Calculated properties

Zr$_2$SrBaO$_6$ in #38
functional: HSE06@PBE
calculated band gap: 5.16 eV

Sn$_3$WSTe$_7$ in #6
functional: LDA
calculated band gap: 0.00 eV